beta-Si3N4 [P63/m], H on N's site, 2c (on the threefold axis) N site, neutral, H relaxed off the site, 1e20 defects/cm³ | PBEsol (partly with r2SCAN force constants) + T-matrix and Boltzmann transport (remark: the same calculation in r2SCAN missed its lab check; this method makes the pure crystal's conductivity far too high; rough, as an atom is too loosely held to be harmonic) | mean phonon-defect scattering rate (2 THz) 8.4 ns⁻¹ | mean phonon-defect scattering rate (3 THz) 48 ns⁻¹ | mean phonon-defect scattering rate (4 THz) 160 ns⁻¹ | mean phonon-defect scattering rate (6 THz) 130 ns⁻¹ | mean phonon-defect scattering rate (8 THz) 130 ns⁻¹ | mean phonon-defect scattering rate (12 THz) 120 ns⁻¹
β-silicon carbide, Cl substituting for C, charge +1, no free-carrier scattering, 1e20 defects/cm³ | PBEsol (partly with r2SCAN force constants) + T-matrix and Boltzmann transport (remark: the same calculation in r2SCAN missed its lab check on dopants that give free carriers; the defect's scattering is probably a little low; from a small supercell, whose images affect the defect strongly) | mean phonon-defect scattering rate (2 THz) 0.25 ns⁻¹ | mean phonon-defect scattering rate (3 THz) 1.8 ns⁻¹ | mean phonon-defect scattering rate (4 THz) 12 ns⁻¹ | mean phonon-defect scattering rate (6 THz) 280 ns⁻¹ | mean phonon-defect scattering rate (8 THz) 150 ns⁻¹ | mean phonon-defect scattering rate (12 THz) 110 ns⁻¹
rhombohedral indium gallium zinc oxide (ZnInGaO₄) [#160], Al substituting for Zn, ordered model, charge +1, no free-carrier scattering, 1e20 defects/cm³ | PBEsol (partly with r2SCAN force constants) + T-matrix and Boltzmann transport (remark: the same calculation in r2SCAN missed its lab check on dopants that give free carriers; the defect's scattering is probably a little low; the real, disordered material conducts heat much less well) | mean phonon-defect scattering rate (0.5 THz) 0.010 ns⁻¹ | mean phonon-defect scattering rate (1 THz) 0.16 ns⁻¹ | mean phonon-defect scattering rate (1.5 THz) 0.99 ns⁻¹ | mean phonon-defect scattering rate (2 THz) 4.2 ns⁻¹ | mean phonon-defect scattering rate (3 THz) 19 ns⁻¹ | mean phonon-defect scattering rate (4 THz) 36 ns⁻¹
alpha-aluminium oxide, Br substituting for O, charge +1, no free-carrier scattering, 1e20 defects/cm³ | r2SCAN + T-matrix and Boltzmann transport (remark: this method missed its lab check on dopants that give free carriers; the defect's scattering is probably a little low) | mean phonon-defect scattering rate (2 THz) 1.0 ns⁻¹ | mean phonon-defect scattering rate (3 THz) 8.9 ns⁻¹ | mean phonon-defect scattering rate (4 THz) 160 ns⁻¹ | mean phonon-defect scattering rate (6 THz) 230 ns⁻¹ | mean phonon-defect scattering rate (8 THz) 170 ns⁻¹ | mean phonon-defect scattering rate (12 THz) 180 ns⁻¹
cubic diamond (carbon), substitutional W impurity, neutral, 2 unpaired electrons, 1e20 defects/cm³ | r2SCAN + T-matrix and Boltzmann transport (remark: this method missed its lab check; leaves out scattering by the defect's spin or reorientation) | mean phonon-defect scattering rate (4 THz) 470 ns⁻¹ | mean phonon-defect scattering rate (6 THz) 81 ns⁻¹ | mean phonon-defect scattering rate (8 THz) 44 ns⁻¹ | mean phonon-defect scattering rate (12 THz) 71 ns⁻¹ | mean phonon-defect scattering rate (16 THz) 160 ns⁻¹ | mean phonon-defect scattering rate (24 THz) 130 ns⁻¹
zincblende boron phosphide, phosphorus monovacancy (V_P), charge +1, no free-carrier scattering, 1e20 defects/cm³ | PBEsol (partly with r2SCAN force constants) + T-matrix and Boltzmann transport (remark: the same calculation in r2SCAN missed its lab check on dopants that give free carriers; from a small supercell, whose images affect the defect strongly; a lower structure may have been missed; this charge state may not be the stable one) | mean phonon-defect scattering rate (1.5 THz) 0.36 ns⁻¹ | mean phonon-defect scattering rate (2 THz) 1.2 ns⁻¹ | mean phonon-defect scattering rate (3 THz) 6.7 ns⁻¹ | mean phonon-defect scattering rate (4 THz) 26 ns⁻¹ | mean phonon-defect scattering rate (6 THz) 180 ns⁻¹ | mean phonon-defect scattering rate (8 THz) 170 ns⁻¹
cubic magnesia (MgO) [#225], Rh substituting for Mg, charge +1, no free-carrier scattering, 1e20 defects/cm³ | r2SCAN + T-matrix and Boltzmann transport (remark: this method missed its lab check on dopants that give free carriers; the defect's scattering is probably a little low) | mean phonon-defect scattering rate (2 THz) 0.99 ns⁻¹ | mean phonon-defect scattering rate (3 THz) 5.4 ns⁻¹ | mean phonon-defect scattering rate (4 THz) 22 ns⁻¹ | mean phonon-defect scattering rate (6 THz) 140 ns⁻¹ | mean phonon-defect scattering rate (8 THz) 64 ns⁻¹ | mean phonon-defect scattering rate (12 THz) 100 ns⁻¹
β-Ga2O3 [C2/m], S on O's site, threefold (two octahedral Ga neighbors) O site, neutral, 1e20 defects/cm³ | PBEsol (partly with r2SCAN force constants) + T-matrix and Boltzmann transport (remark: the same calculation in r2SCAN missed its lab check) | mean phonon-defect scattering rate (1.5 THz) 0.47 ns⁻¹ | mean phonon-defect scattering rate (2 THz) 2.4 ns⁻¹ | mean phonon-defect scattering rate (3 THz) 16 ns⁻¹ | mean phonon-defect scattering rate (4 THz) 52 ns⁻¹ | mean phonon-defect scattering rate (6 THz) 51 ns⁻¹
monoclinic hafnium dioxide [#14], Sn substituting for Hf, charge -2, no free-carrier scattering, 1e20 defects/cm³ | PBEsol (partly with r2SCAN force constants) + T-matrix and Boltzmann transport (remark: the same calculation in r2SCAN missed its lab check on dopants that give free carriers; the defect's scattering is probably a little low; the host's anharmonic force constants fit less well than usual) | mean phonon-defect scattering rate (1.5 THz) 5.4 ns⁻¹ | mean phonon-defect scattering rate (2 THz) 18 ns⁻¹ | mean phonon-defect scattering rate (3 THz) 46 ns⁻¹ | mean phonon-defect scattering rate (4 THz) 57 ns⁻¹ | mean phonon-defect scattering rate (6 THz) 78 ns⁻¹ | mean phonon-defect scattering rate (8 THz) 120 ns⁻¹
wurtzite indium(III) nitride [#186], P substituting for N, neutral, 1e20 defects/cm³ | HSE06 (partly with r2SCAN force constants) + T-matrix and Boltzmann transport (remark: the same calculation in r2SCAN missed its lab check) | mean phonon-defect scattering rate (0.5 THz) 0.0086 ns⁻¹ | mean phonon-defect scattering rate (1 THz) 0.20 ns⁻¹ | mean phonon-defect scattering rate (1.5 THz) 2.0 ns⁻¹ | mean phonon-defect scattering rate (2 THz) 20 ns⁻¹ | mean phonon-defect scattering rate (3 THz) 47 ns⁻¹ | mean phonon-defect scattering rate (4 THz) 36 ns⁻¹
zincblende gallium(III) phosphide [#216], Zr substituting for Ga, charge +1, no free-carrier scattering, 1e20 defects/cm³ | r2SCAN + T-matrix and Boltzmann transport (remark: this method missed its lab check on dopants that give free carriers; the defect's scattering is probably a little low) | mean phonon-defect scattering rate (0.5 THz) 0.035 ns⁻¹ | mean phonon-defect scattering rate (1 THz) 0.66 ns⁻¹ | mean phonon-defect scattering rate (1.5 THz) 4.7 ns⁻¹ | mean phonon-defect scattering rate (2 THz) 33 ns⁻¹ | mean phonon-defect scattering rate (3 THz) 82 ns⁻¹
cubic boron nitride (BN) [#216], S substituting for N, charge +1, no free-carrier scattering, 1e20 defects/cm³ | HSE06 (partly with r2SCAN force constants) + T-matrix and Boltzmann transport (remark: the same calculation in r2SCAN missed its lab check on dopants that give free carriers; the defect's scattering is probably a little low) | mean phonon-defect scattering rate (3 THz) 0.058 ns⁻¹ | mean phonon-defect scattering rate (4 THz) 0.19 ns⁻¹ | mean phonon-defect scattering rate (6 THz) 1.2 ns⁻¹ | mean phonon-defect scattering rate (8 THz) 5.2 ns⁻¹ | mean phonon-defect scattering rate (12 THz) 97 ns⁻¹ | mean phonon-defect scattering rate (16 THz) 110 ns⁻¹
wurtzite AlN [P63mc], Mn on Al's site, neutral, 4 unpaired electrons, 1e20 defects/cm³ | HSE06 (partly with r2SCAN force constants) + T-matrix and Boltzmann transport (remark: the same calculation in r2SCAN missed its lab check; leaves out scattering by the defect's spin or reorientation) | mean phonon-defect scattering rate (2 THz) 1.3 ns⁻¹ | mean phonon-defect scattering rate (3 THz) 9.1 ns⁻¹ | mean phonon-defect scattering rate (4 THz) 53 ns⁻¹ | mean phonon-defect scattering rate (6 THz) 220 ns⁻¹ | mean phonon-defect scattering rate (8 THz) 93 ns⁻¹ | mean phonon-defect scattering rate (12 THz) 75 ns⁻¹
zincblende GeSi, B substituting for Si, ordered model, charge -1, no free-carrier scattering, 1e20 defects/cm³ | PBEsol (partly with r2SCAN force constants) + T-matrix and Boltzmann transport (remark: the same calculation in r2SCAN missed its lab check on dopants that give free carriers; the real, disordered material conducts heat much less well) | mean phonon-defect scattering rate (0.5 THz) 0.0014 ns⁻¹ | mean phonon-defect scattering rate (1 THz) 0.028 ns⁻¹ | mean phonon-defect scattering rate (1.5 THz) 0.20 ns⁻¹ | mean phonon-defect scattering rate (2 THz) 1.5 ns⁻¹ | mean phonon-defect scattering rate (3 THz) 36 ns⁻¹ | mean phonon-defect scattering rate (4 THz) 53 ns⁻¹
alpha-germanium, interstitial Si atom, charge +2, no free-carrier scattering, 1e20 defects/cm³ | r2SCAN + T-matrix and Boltzmann transport (remark: this method missed its lab check on dopants that give free carriers) | mean phonon-defect scattering rate (0.5 THz) 0.013 ns⁻¹ | mean phonon-defect scattering rate (1 THz) 0.24 ns⁻¹ | mean phonon-defect scattering rate (1.5 THz) 3.6 ns⁻¹ | mean phonon-defect scattering rate (2 THz) 73 ns⁻¹ | mean phonon-defect scattering rate (3 THz) 44 ns⁻¹ | mean phonon-defect scattering rate (4 THz) 130 ns⁻¹
zinc-blende InP [F-43m], Ti on In's site, charge +1, no free-carrier scattering, 1e20 defects/cm³ | PBEsol (partly with r2SCAN force constants) + T-matrix and Boltzmann transport (remark: the same calculation in r2SCAN missed its lab check on dopants that give free carriers; the defect's scattering is probably a little low) | mean phonon-defect scattering rate (0.5 THz) 0.10 ns⁻¹ | mean phonon-defect scattering rate (1 THz) 2.9 ns⁻¹ | mean phonon-defect scattering rate (1.5 THz) 27 ns⁻¹ | mean phonon-defect scattering rate (2 THz) 54 ns⁻¹ | mean phonon-defect scattering rate (3 THz) 78 ns⁻¹
alpha-beryllia, interstitial H atom, charge -1, no free-carrier scattering, 1e20 defects/cm³ | PBEsol (partly with r2SCAN force constants) + T-matrix and Boltzmann transport (remark: the same calculation in r2SCAN missed its lab check on dopants that give free carriers; the defect's scattering is probably a little low) | mean phonon-defect scattering rate (3 THz) 0.63 ns⁻¹ | mean phonon-defect scattering rate (4 THz) 1.9 ns⁻¹ | mean phonon-defect scattering rate (6 THz) 9.5 ns⁻¹ | mean phonon-defect scattering rate (8 THz) 38 ns⁻¹ | mean phonon-defect scattering rate (12 THz) 120 ns⁻¹ | mean phonon-defect scattering rate (16 THz) 120 ns⁻¹
rutile stannic oxide [#136], Pt substituting for Sn, neutral, 1e20 defects/cm³ | r2SCAN + T-matrix and Boltzmann transport (remark: this method missed its lab check) | mean phonon-defect scattering rate (1.5 THz) 0.53 ns⁻¹ | mean phonon-defect scattering rate (2 THz) 1.6 ns⁻¹ | mean phonon-defect scattering rate (3 THz) 9.0 ns⁻¹ | mean phonon-defect scattering rate (4 THz) 30 ns⁻¹ | mean phonon-defect scattering rate (6 THz) 28 ns⁻¹ | mean phonon-defect scattering rate (8 THz) 54 ns⁻¹
zincblende aluminum arsenide [#216], arsenic monovacancy (V_As), charge +1, no free-carrier scattering, 1e20 defects/cm³ | PBEsol (partly with r2SCAN force constants) + T-matrix and Boltzmann transport (remark: the same calculation in r2SCAN missed its lab check on dopants that give free carriers; the defect's scattering is probably a little low; a lower structure may have been missed; this charge state may not be the stable one; rough, as an atom is too loosely held to be harmonic) | mean phonon-defect scattering rate (0.5 THz) 1.0 ns⁻¹ | mean phonon-defect scattering rate (1 THz) 380 ns⁻¹ | mean phonon-defect scattering rate (1.5 THz) 48 ns⁻¹ | mean phonon-defect scattering rate (2 THz) 43 ns⁻¹ | mean phonon-defect scattering rate (3 THz) 93 ns⁻¹ | mean phonon-defect scattering rate (4 THz) 100 ns⁻¹
cubic gallium(III) arsenide, Li substituting for Ga, charge -2, no free-carrier scattering, 1e20 defects/cm³ | PBEsol (partly with r2SCAN force constants) + T-matrix and Boltzmann transport (remark: the same calculation in r2SCAN missed its lab check on dopants that give free carriers; the defect's scattering is probably a little low; the change in the bonds probably reaches beyond the atoms calculated; from a small supercell, whose images affect the defect strongly) | mean phonon-defect scattering rate (0.5 THz) 0.093 ns⁻¹ | mean phonon-defect scattering rate (1 THz) 2.2 ns⁻¹ | mean phonon-defect scattering rate (1.5 THz) 31 ns⁻¹ | mean phonon-defect scattering rate (2 THz) 63 ns⁻¹ | mean phonon-defect scattering rate (3 THz) 46 ns⁻¹ | mean phonon-defect scattering rate (4 THz) 69 ns⁻¹
alpha-gallium(III) nitride, Na substituting for Ga, charge -2, no free-carrier scattering, 1e20 defects/cm³ | PBEsol (partly with r2SCAN force constants) + T-matrix and Boltzmann transport (remark: the same calculation in r2SCAN missed its lab check on dopants that give free carriers; the defect's scattering is probably a little low) | mean phonon-defect scattering rate (1 THz) 0.15 ns⁻¹ | mean phonon-defect scattering rate (1.5 THz) 0.72 ns⁻¹ | mean phonon-defect scattering rate (2 THz) 2.3 ns⁻¹ | mean phonon-defect scattering rate (3 THz) 13 ns⁻¹ | mean phonon-defect scattering rate (4 THz) 48 ns⁻¹ | mean phonon-defect scattering rate (6 THz) 29 ns⁻¹
tetragonal germanium oxide, Si substituting for Ge, neutral, 1e20 defects/cm³ | HSE06 (partly with r2SCAN force constants) + T-matrix and Boltzmann transport (remark: the same calculation in r2SCAN missed its lab check) | mean phonon-defect scattering rate (1.5 THz) 0.091 ns⁻¹ | mean phonon-defect scattering rate (2 THz) 0.26 ns⁻¹ | mean phonon-defect scattering rate (3 THz) 1.2 ns⁻¹ | mean phonon-defect scattering rate (4 THz) 4.9 ns⁻¹ | mean phonon-defect scattering rate (6 THz) 37 ns⁻¹ | mean phonon-defect scattering rate (8 THz) 70 ns⁻¹
bixbyite indium sesquioxide [#206], oxygen monovacancy (V_O), charge +2, no free-carrier scattering, 1e20 defects/cm³ | HSE06 (partly with r2SCAN force constants) + T-matrix and Boltzmann transport (remark: the same calculation in r2SCAN missed its lab check on dopants that give free carriers; the defect's scattering is probably a little low; the change in the bonds probably reaches beyond the atoms calculated; a lower structure may have been missed; this charge state may not be the stable one) | mean phonon-defect scattering rate (0.5 THz) 0.041 ns⁻¹ | mean phonon-defect scattering rate (1 THz) 0.68 ns⁻¹ | mean phonon-defect scattering rate (1.5 THz) 3.5 ns⁻¹ | mean phonon-defect scattering rate (2 THz) 12 ns⁻¹ | mean phonon-defect scattering rate (3 THz) 72 ns⁻¹ | mean phonon-defect scattering rate (4 THz) 67 ns⁻¹
zincite (zinc(II) oxide), Au substituting for Zn, charge -1, Au relaxed off the site, no free-carrier scattering, 1e20 defects/cm³ | HSE06 (partly with r2SCAN force constants) + T-matrix and Boltzmann transport (remark: the same calculation in r2SCAN missed its lab check on dopants that give free carriers; the defect's scattering is probably a little low; the longest shear waves are probably too slow) | mean phonon-defect scattering rate (0.5 THz) 0.099 ns⁻¹ | mean phonon-defect scattering rate (1 THz) 2.5 ns⁻¹